Computed values

compound  case  functional  average AIM (Bader) charge of O [e]
polar orthorhombic (Pca21) ZrO2 with Mg on 6.25% of the cation sites and compensating vacancies on 3.12% of the O sites  (111) film at 0% biaxial strain, one quasi-random Zr30Mg2O62 cell  r2SCAN+rVV10  -1.35
polar orthorhombic (Pca21) HfO2 with Nd on 6.25% of the cation sites and compensating vacancies on 1.56% of the O sites  (111) film at -2% biaxial strain, one quasi-random Hf30Nd2O63 cell  r2SCAN+rVV10  -1.36